Simulation summary

LAK on r2SCAN geometries run on amorphous In-Ga oxide (In:Ga = 1:1), Ga atom (bonded to 4 O; 3.08 Å from the defect) at an O vacancy holding two H (charge +2; as one H on metal and a hydroxyl; the missing O was bonded to 3 Ga; nearest metals Ga at 1.9 Å, Ga at 2.0 Å, Ga at 2.4 Å, In at 3.3 Å and Ga at 3.3 Å) (remark: such values missed their lab check; a learned potential made the glass) finished: NQCC C_Q for Ga-71 = 14.2 MHz
r2SCAN molecular dynamics run on tetragonal α-cristobalite SiO₂(101) with single silanols (4.9 per square nanometre) and 2.5 added HF per square nanometre, one impact of a neutral 50 eV Ar atom, 0 K slab, normal-incidence trajectory whose line lies 1.30 Å from O 1.1 Å under the top and 0.26 Å from Si 2.1 Å under the top (remark: one trajectory, not a mean) finished: total kinetic energy of the atoms remaining at the end of the 473 fs trajectory = 5.55 eV, change in potential energy ΔU at the end of the trajectory, t = 473 fs = 12.27 eV, energy dissipated by the damping representing the surrounding solid by the end of the 473 fs run = 31.56 eV
ωB97X-D3(BJ) run on post-reaction complex for the gas-phase ligand metathesis ZrCl₄ + Ga(CH₃)₃ → Zr(CH₃)Cl₃ + Ga(CH₃)₂Cl, multiplicity = 1 finished: Zr-Cl internuclear distance for the bond broken in going from reactants to products = 2.58 Å, Zr–Cl Mayer BO (bond cleaved in the reaction) = 0.58, Ga-C internuclear distance for the bond broken in going from reactants to products = 4.38 Å, Ga–C Mayer BO (bond cleaved in the reaction) = 0.00, Zr-C bond distance (bond that forms during the reaction) = 2.17 Å, Mayer bond order of the Zr–C bond formed in the reaction = 1.16
LDA on r2SCAN+rVV10 geometries run on zero-bias junction of w-Zn₀.₆₇Mg₀.₃₃O(0001) with Rh-terminated RhAl(001) on both sides, single-domain ordered alloy film of 8 cation planes, less abundant cation in zigzag chains, atomically sharp contacts to CsCl-type RhAl strained to the film (remark: the same calculation in r2SCAN+rVV10 missed its lab check; the electrode is strained by up to 5.8%; a band edge may be pinned at the Fermi level; includes any change in the interface's bonding) finished: n-type Schottky barrier for P away from the electrode relative to P toward it = -0.28 eV
DD-PBE0 on HSE06 geometries run on c-In₂O₃, Co_In, charge -1, spin 3/2, on the In site with 6 O at a mean 2.19 Å, about C2 symmetry, nucleus: In with 6 O at 2.16 to 2.21 Å, 3.78 Å from the atom with the most spin, mean of 2 alike finished: CQ(¹¹⁵In) = 155 MHz, spin density integrated over the atom's Voronoi cell = 0.002 electrons
PBEsol run on cubic AlCo [Pm3̄m], random substitution of aluminum by cobalt, defect site fraction 2.8/100 overall, 6% on Al sites, spin-polarized with FM initial guess finished: N(EF) = 0.58 states/(eV atom)
r²SCAN run on amorphous ternary oxide containing gallium and zinc in a mole ratio of 1 to 2, 84 O atoms, quenched structure 7, no defects (remark: such values missed their lab check; a learned potential made the glass) finished: average magnitude of the ¹⁷O quadrupole coupling constant C_Q over all O atoms = 3.87 MHz, ¹⁷O QCC C_Q (mean magnitude over the 48 oxygen atoms coordinated to 3 metal centers) = 4.64 MHz, ¹⁷O QCC C_Q (mean magnitude over the 36 oxygen atoms coordinated to 4 metal centers) = 2.84 MHz
LAK on r2SCAN geometries run on amorphous In-Ga oxide (In:Ga = 1:5), O atom (bonded to 1 In and 2 Ga; 1.70 Å from the defect) at interstitial H (charge -1; as a hydroxyl; nearest metals Ga at 2.4 Å, In at 2.6 Å, Ga at 2.6 Å, Ga at 2.9 Å and In at 3.2 Å) (remark: such values missed their lab check; a learned potential made the glass; metals trap two of the electrons, and in HSE06 such forms are almost never as stable as charge +1; includes a lasting rearrangement of the glass) finished: nuclear quadrupole coupling constant C_Q of ¹⁷O = 4.25 MHz
PBEsol + spin-orbit coupling + Landauer transport run on Mo-decorated Σ5 (310)[001] symmetric tilt grain boundary in bcc W, on W sites, solute coverage 3.15 atoms/nm² (remark: the same calculation in r2SCAN missed its lab check on pure metals' clean boundaries; may not be converged) finished: RA_doped − RA_clean = -0.060 fΩ m², area-specific resistance = 1.18 fΩ m², mean electron reflection probability = 48.7 %, Landauer conductance divided by cross-sectional area = 0.4136 ×10¹⁵ S/m²
LAK ΔSCF on r2SCAN geometries run on amorphous In-Ga-Zn-O (In:Ga:Zn = 5:1:6), hydroxyl's O at interstitial H (charge -1; with two electrons trapped on metals) (remark: a learned potential made the glass; without the cell's charged background, about 0.2 eV higher per unit of positive charge; most sites may ionize in a larger cell; some sites aren't minima in HSE06; most sites include a lasting rearrangement of the glass; most sites are probably less stable than at charge +1) finished: mean O 1s core-level binding-energy shift over 31 sites (relative to the O mean in the defect-free film) = 1.21 eV, ΔBE(O 1s) relative to the O mean in the defect-free film (min of 31 sites) = 0.15 eV, O 1s chemical shift with respect to the average O 1s binding energy in the defect-free film, highest of 31 sites = 2.54 eV, mean O 1s binding-energy shift of the 6 sites coordinated by 2 In and 1 Zn, referenced to the mean for O in the defect-free film = 1.40 eV, avg. ΔBE(O 1s) (4 sites bonded to 1 In + 1 Ga + 1 Zn, vs. mean O BE of the defect-free film) = 1.58 eV, mean O 1s binding-energy shift of the 8 sites coordinated by 1 In and 1 Zn, referenced to the mean for O in the defect-free film = 0.73 eV
r²SCAN run on hexagonal MoP [P6̄m2], WC structure, sheared on the (0001) plane in the [21̄1̄0] direction, all other stresses zero finished: shear component of the Cauchy stress at an imposed shear strain of 1.4% = 2.45 GPa, shear component of the Cauchy stress at an imposed shear strain of 3.5% = 6.07 GPa, shear component of the Cauchy stress at an imposed shear strain of 7% = 11.8 GPa, shear component of the Cauchy stress at an imposed shear strain of 10.5% = 16.8 GPa, shear component of the Cauchy stress at an imposed shear strain of 14% = 20.9 GPa, shear component of the Cauchy stress at an imposed shear strain of 17.5% = 23.9 GPa
optB88-vdW//rev-vdW-DF2 run on SiH2I2 adsorbed on Si-terminated PtSi(011) (axes b < a < c) precovered with 4.4 PF3 per nm², 1.58 nm² of surface per periodic cell (remark: the same calculation in rev-vdW-DF2 missed its lab check on clean surfaces; the layer has a lower arrangement that the search missed; the search may have missed a lower arrangement of the layer) finished: adsorption energy E_ads (negative = bound) = -0.72 eV
LDA on rescaled PBEsol geometries run on Si₂W, crystal surface cut parallel to the (4 3 1̄) plane, C11b structure, stepped surface near (110), unreconstructed, energetically favoured step termination (PBEsol, midpoint chemical potentials), edge atom of lowest coordination Si (5 neighbours), stoichiometric termination (remark: not checked against measurements) finished: workfunction = 4.64 eV
PBEsol on r2SCAN geometries run on cubic RuTi [Pm3̄m], Cd diffusing by the vacancy mechanism, substitutional on the Ti site, paired with V_Ti (remark: not checked against measurements; an upper bound; activation energies built on it missed their lab check) finished: migration barrier in all three dimensions = 2.58 eV, highest saddle-point energy for solute jumps, relative to the most stable solute–vacancy pair = 2.33 eV
r²SCAN run on GaAlAs₂ (P-4m2) doped with cadmium to 6.8×10²⁰ cm⁻³ (6.25% of the aluminum sites), atomically ordered alloy, neutral dopants on a regular lattice, r2SCAN cell of the dopant-free crystal, SOC off (remark: not checked against measurements) finished: conduction valley offset ΔEΓ from the band edge (undoped host) = 0.074 eV, Γ-valley energy relative to the conduction band edge (doped minus undoped) = -0.010 eV, EC at 0.94 of ΓM minus E_CBM (undoped host) = 0.304 eV, change upon doping in the energy offset from the CBM of the conduction valley at fractional position 0.94 on the path from Γ to M = 0.034 eV
r2SCAN+rVV10 run on Ir(111), with a quarter layer of O in fcc hollows (2×2), band of the skeletal bend at C bonded to three C and Ru (mixed with the skeletal bend at CH bonded to two C and Ru; the 3rd highest in wavenumber of 4 such; 2 modes per cell) at the reacting site after the step Ru(EtCp)2 → C14H17Ru* + H* (Ru(EtCp)2 dissociates at a C-H bond of an ethyl's CH3), cell covering 1.0 square nanometres (remark: the product may have lower forms) finished: weight of the assigned motion in the band = 27 %
rev-vdW-DF2 run on reaction Ni(iPr-amd)2(g) + Al(CH3)3(g) → NiAl(s) + HiPr-amd(g) + CH3CHCH2(g) + 5/3 CH3CCH(g) + CH3CN(g) + HCN(g) + 25/6 H2(g), HiPr-amd: N,N'-diisopropylacetamidine, iPr-amd: N,N'-diisopropylacetamidinate (remark: this method missed its lab check, putting depositions too far uphill) finished: reaction energy (electronic) = 5.88 eV, free energy of reaction, ΔGr, at 200 °C and a partial pressure of 1 bar for each gas = -0.61 eV, free energy of reaction, ΔGr, at 300 °C and a partial pressure of 1 bar for each gas = -1.73 eV, free energy of reaction, ΔGr, at 400 °C and a partial pressure of 1 bar for each gas = -2.86 eV
harmonic transition-state theory on rev-vdW-DF2 run on breakup of surface-bound HCOOH into adsorbed HCO and OH fragments on the (0001) face of ruthenium already carrying 2.9 PF₃ per square nanometer, 1.02 nm² of surface per periodic cell (remark: this method missed its lab check on clean surfaces' barriers) finished: log10(k1/s⁻¹), forward step, T = 200 °C = 8.3, log10(k1/s⁻¹), forward step, T = 300 °C = 8.9, log10(k1/s⁻¹), forward step, T = 400 °C = 9.4, lg(k_rev/s⁻¹) at 300 °C, site-normalised, unit coverages = 5.3
HSE06 on r2SCAN geometries run on amorphous InGaZnO4 of low density (5.24 g/cm³), O atom (bonded to 1 Ga and 2 Zn; 2.98 Å from the defect) at an O vacancy (charge 0; the missing O was bonded to 2 Ga and 1 Zn; nearest metals Ga at 1.3 Å, Ga at 1.5 Å, Zn at 3.1 Å, Ga at 3.9 Å and In at 3.9 Å) (remark: such values missed their lab check; a learned potential made the glass) finished: nuclear quadrupole coupling constant C_Q of ¹⁷O = 4.78 MHz
HSE06 run on zinc-blende ZnS [F-43m], Ag on Zn's site, in its lowest form at each charge (remark: not checked against measurements) finished: relaxation volume ΔV_rel of the -1 charge state, Fermi energy at the valence band edge = 7.1 Å^3, trace of the relaxation volume tensor for q = -1, EF at the CBM = -3.1 Å^3, gradient of formation energy against tensile biaxial strain, (001) plane, charge -1, p-type limit (EF at VBM) = -27 meV/%, strain derivative of the defect formation energy under uniaxial tension along [110], charge state -1, Fermi level at the VBM = -14 meV/%
HSE06 + transition-state theory with a kT/h prefactor run on O vacancy near the interface of SiO₂ on polar Al₀.₂₅Ga₀.₇₅N surfaces, 1.1 Å into the amorphous SiO2 from interface 2, the N face, (000-1), of Al0.25Ga0.75N against SiO2, total charge +1, reaction: Si-H-Si → Si-Si + H on a nearby anion (remark: one path at one site in one model; not checked against measurements) finished: base-10 logarithm of the zero-point-corrected forward rate in s⁻¹ at 125 °C = -20.6, base-10 logarithm of the zero-point-corrected forward rate in s⁻¹ at 400 °C = -6.7, log10(k_reverse [s⁻¹]) at 125 °C, incl. ZPE = -5.1, log10(k_reverse [s⁻¹]) at 400 °C, incl. ZPE = 2.5
HSE06 on r2SCAN+rVV10 geometries run on monolayer GaS on a polar monolayer of CuBiP2S6, √3×√3 on 1×1 cells, rotated by 30°, the polar layer strained to fit, the polar layer's dipole away from GaS, which lies on its side without the Cu (remark: not checked against measurements) finished: GaS VBM with respect to the vacuum level below the polar layer = -6.417 eV, energy of the GaS conduction band minimum minus that of the polar layer = 0.208 eV, conduction band minimum of GaS relative to the vacuum level below the polar layer = -3.324 eV
r2SCAN+rVV10 run on β-Mo₂N (001), clean surface, etch step *NH2 + *NH → *N + NH3(g) (NH3 forming from NH2 and a neighbouring NH; once the site has reacted with 3 HBr), simulation cell with a 1.44 nm² cross-section parallel to the surface (remark: its electronic state is in doubt; other bonds change too; r2SCAN+rVV10's magnetism here may be an artefact; the initial surface may have a lower form; the surface is metastable, as it has a lower form) finished: ZPVE correction to the reaction energy to the isolated products = -0.08 eV
HSE06 run on V_O+N near the interface of Al₂O₃ and As-terminated In₀.₅Ga₀.₅As(001), located 1.0 Å into the amorphous Al₂O₃ film from interface 1, the upper As-terminated (001) In₀.₅Ga₀.₅As surface (remark: one site in one model) finished: total spin moment in charge state -1 = 0.00 μ_B, distance from the N atom to its nearest bonded neighbor, Al, in the -1 charge state = 1.839 Å, net atomic charge on the N atom from IAO population analysis, charge state -1 = -1.12 e